Compound	Space group	Case	Theory	Result
NaAlTe₃	Pnma	temperature: 600, bands: hse06, carriers: electrons, doping: 19	strained cells' levels (r2SCAN, without spin-orbit coupling)	deformation potential Ξ of the conduction band 0.9 eV
InGaN₂	Pna2₁	-	r2SCAN+rVV10	density 6.68 g/cm^3; cohesive energy of the solid 4.24 eV atom⁻¹
RbBi(CO3)2	P21	-	rev-vdW-DF2	V/N 14 Å^3/atom
Li₄ThTe₄	P3̄m1	-	r2SCAN+D4	calculated electronic band gap 0.6 eV
NiVO2	P21/m	double counting: fixed, bands: r2scan, kelvin: 600	r2SCAN+DMFT at 600 K with a fixed double counting	resistivity change with the assumed scattering rate scaled by 0.1 14 %; electronic thermal conductivity κ_e in the paramagnetic state at 600 K from DMFT 4.7 W m⁻¹ K⁻¹
GaB4O6N	F-43m	no spin	r2SCAN+U	heat of formation -2.3 eV atom⁻¹
CaNiGe2	Cmcm	-	r²SCAN	density 5.56 g/cm^3; energy relative to competing phases -12 meV per atom; cohesive energy of the solid 4.19 eV atom⁻¹; D(E_F) 0.42 per eV per atom
Rb2TiTe5	I4/mcm	-	r2SCAN+rVV10	net magnetic moment μ 0.0 μB per atom